DFT results

crystal & method & remark & formation energy (gas-phase references: H2O, CH4, H2) [eV] \\
\hline
cyclo[C(O)CCH2CHCCCH2CH2]* on Ir(100) & r2SCAN+rVV10//rev-vdW-DF2 & the same calculation in rev-vdW-DF2 missed its lab check & 7.24 \\